Computed values

Within PBEsol, Ba2FeBiO6(110) surface in Fm-3m, no. 225 (5.8-Å-thick slab) (remark: not the ground state) is found to have a conduction band minimum below the vacuum level of 4.16 eV.
Within BLYP, Au substituting for Ag in LaPt4Ag in F-43m (1 in 4) is found to have a substitution energy of -0.08 eV.